Compound; Space group; Case; Method; Remark; Result
FeO6Pd2; -; platinum on the palladium site in a sheet, site fraction 1/8; r2SCAN+rVV10; doubtful: the cells may be in different spin or electronic states, so their differences needn't come from the stated change; energy of substitution -0.85 eV
trigonal CrMo2N4V; No. 156; neutral vanadium-site vacancy, 32-atom cell, chemical potentials of the pure elements; HSE; doubtful: it includes the strain energy of another functional's geometry; formation enthalpy 1.75 eV